Task: estimate the DFT (r2SCAN) result for tetragonal TiNi5P [P4/mmm].
Answer: orbital-resolved DOS at E_F for Ti 3d (eV⁻¹ per Ti atom) 0.43, orbital-resolved DOS at E_F for Ni 3d (eV⁻¹ per Ni atom) 0.43 and orbital-resolved DOS at E_F for P 3p (eV⁻¹ per P atom) 0.37

Q: What does DFT (r2SCAN) give for Y3Ru2Ga4 [C2/m]?
A: The interband imaginary permittivity ε″ at 0.5 eV is 70, the interband imaginary permittivity ε″ at 0.75 eV is 52, the interband imaginary permittivity ε″ at 1 eV is 41, the interband imaginary permittivity ε″ at 1.25 eV is 29, the interband imaginary permittivity ε″ at 1.5 eV is 22 and the interband imaginary permittivity ε″ at 2 eV is 17.

Q: What does r2SCAN+rVV10 shifted to the HSE06 gap give for C12H8N2O5 [C2/c]?
A: The direct absorption edge (α = 1 μm⁻¹) is 2.98 eV, the calculated absorption onset energy minus bandgap is 0.04 eV, the direct absorption edge (α = 10 μm⁻¹) is 3.06 eV, the direct absorption coefficient at 589 nm is 0.00 per μm and the theoretical maximum power conversion efficiency of a 0.5 μm thick solar cell from direct absorption is 4.9 %.

Task: estimate the DFT (r2SCAN) result for tetragonal YCoNiSi2 [I-4m2].
Answer: 3p orbital population per Si atom (occupied states) 3.1 and centroid of the occupied Si 3p PDOS (E_F = 0) -3.64 eV

Task: estimate the DFT (r2SCAN) result for Ag3Zn5 [Cmmm].
Answer: interband imaginary permittivity ε″ at 3 eV 7.2 and interband imaginary permittivity ε″ at 5 eV 2.6

Q: What does r2SCAN shifted to the HSE06 gap give for Na6HF5 [C2/m]?
A: The direct absorption edge (α = 1 μm⁻¹) is 6.96 eV, the calculated absorption onset energy minus bandgap is 0.15 eV, the direct absorption edge (α = 10 μm⁻¹) is 7.12 eV, the direct absorption coefficient at 589 nm is 0.00 per μm and the theoretical maximum power conversion efficiency of a 0.5 μm thick solar cell from direct absorption is 0.0 %.

Task: estimate the DFT (r2SCAN) result for orthorhombic Ca2ZnIn3 [Pmm2].
Answer: bare intraband plasma frequency ħω_p 5.36 eV, lowest principal unscreened plasma frequency 4.03 eV, lowest plasmon energy 11.47 eV, LSPR quality factor −ε′/ε″ (λ = 633 nm) 0.50, absorptance averaged over the solar spectrum in the opaque limit 35 % and daylight transmittance of a 10 nm film 26 %

Q: What does r2SCAN+rVV10 give for Rb2Ca3Br8 [C2/m]?
A: The pressure derivative of the band gap is 164 meV/GPa, the calculated volume deformation potential of the band gap a_V is -2.53 eV, the calculated volume deformation potential of the minimum direct band gap is -1.84 eV and the bulk modulus is 15.5 GPa.

Task: estimate the DFT (r2SCAN) result for WNi4Ru [Cmmm].
Answer: volume-specific absorption cross-section σ_abs/V of a small sphere in H₂O (400–700 nm) 9.0 μm²/μm³ and volume-specific absorption cross-section σ_abs/V of a small sphere in H₂O (700–1350 nm) 2.6 μm²/μm³

Task: estimate the r2SCAN shifted to the HSE06 gap result for tetragonal K2TlZn2F7 [I4/mmm].
Answer: direct absorption edge (α = 1 μm⁻¹) 5.76 eV, calculated absorption onset energy minus bandgap 0.24 eV, direct absorption edge (α = 10 μm⁻¹) 5.78 eV, direct absorption coefficient at 589 nm 0.00 per μm and theoretical maximum power conversion efficiency of a 0.5 μm thick solar cell from direct absorption 0.0 %

Task: estimate the r2SCAN+U result for monoclinic Li6Fe5O12 [C2].
Answer: magnetic moment 0.52 μ_B/atom

Task: estimate the DFT (r2SCAN) result for cubic Li2PtGa [F-43m].
Answer: closest Li–Li contact distance 2.60 Å and shortest Pt–Ga bond length 2.60 Å

Q: What does r2SCAN + spin-orbit coupling give for orthorhombic BaLa2VO5 [Immm]?
A: The orbital magnetic moment of vanadium with spins along c is -0.029 μ_B and the orbital moment of V with magnetisation in the [1 0.01 0] direction is -0.028 μ_B.

Task: estimate the DFT (r2SCAN) result for LaEu3Si4 [Pmm2].
Answer: 4f orbital population per Eu atom (occupied states) 6.8, centroid of the occupied Eu 4f PDOS (E_F = 0) -0.40 eV, 3p orbital population per Si atom (occupied states) 2.8 and centroid of the occupied Si 3p PDOS (E_F = 0) -2.61 eV

Q: What does hybrid DFT (HSE06) give for monoclinic Ba3InGa2O8 [C2/m]?
A: The highest O on-site moment magnitude within atom-centered spheres is 0.43 μ_B.

Task: estimate the DFT (r2SCAN) result for YVGe3 [P63/mmc].
Answer: orbital-resolved DOS at E_F for Y 4d (eV⁻¹ per Y atom) 0.069, orbital-resolved DOS at E_F for V 3d (eV⁻¹ per V atom) 0.52, orbital-resolved DOS at E_F for Ge 4s (eV⁻¹ per Ge atom) 0.002 and orbital-resolved DOS at E_F for Ge 4p (eV⁻¹ per Ge atom) 0.062